Calculated properties

crystal, symmetry, case, method, result
NbRhSb, "F-43m, no. 216", -, r²SCAN+rVV10, maximum on-site magnetic moment 0.68 Bohr magnetons; saturation magnetic polarisation Js 0.19 T; absolute value of the spin polarization at EF 80 %; energy of the lowest non-ferromagnetic order relative to the ferromagnetic state 48 meV per magnetic atom
LuMoN3, "Pna2_1, no. 33", -, r²SCAN+rVV10, net spin moment 0.0 μB per atom
YbNiH3, Pm-3m, "wavelength: 633, thickness: 10", r2SCAN, "minimum plasma frequency over polarization directions 3.90 eV; ωp,mid/ωp,max (principal values) 1; width of the transparency window above the lowest plasmon 0.02 eV; reflectivity R(λ = 633 nm) 22 %; quasi-static Q_LSPR (−ε1/ε2) at 633 nm 0.00; L* value 61"
Mg7Ge4, "P-43m, no. 215", -, r2SCAN, net spin moment 0.0 μB per atom
Mn2FeNi, "P4mm, no. 99", -, r2SCAN, mass density 7.31 g/cm³; cohesive energy (E_coh) 4.03 eV atom⁻¹; total density of states (TDOS) at EF 0.395 per eV per atom
rocksalt BeSe, -, -, r2SCAN, average volume per atom 15 A^3/atom
KNa(IO3)2, "R3, no. 146", -, "r²SCAN, of the electrons alone, at long wavelengths", refraction index 1.787; birefringence magnitude 0.102
Li2Si3B2O10, "I-42d, no. 122", -, r2SCAN, net spin moment 0.0 μB per atom